DFT results

- AgHfGeO5 (No. 15): r²SCAN shifted to the HSE06 gap refractive index at 589 nm (at 4° from c) 2.20, refractive index at 589 nm (at 33° from a) 2.60, refractive index at 589 nm (at 27° from b) 2.69
- cubic quadruple perovskite CdMn7O12: HSE06 hybrid DFT computed gap of one spin 4.30 eV
- CaLaNiRh (No. 38): r2SCAN meta-GGA nearest neighbours (Ni–Rh) 2.50 Å, nearest neighbours (La–Ni) 3.00 Å, nearest neighbours (Ca–Ni) 3.02 Å
- Ag2PbZrF8 (No. 47): HSE06 hybrid DFT computed band gap 4.9 eV